Calculated properties

| Crystal | Symmetry | Method | Electron effective mass [m_e] |
|---|---|---|---|
| O2Zr | Pbcn, #60 | DFT-LDA | 1.38 |
| H2ILa | R-3m, #166 | r²SCAN+D3(BJ) | 1.92 |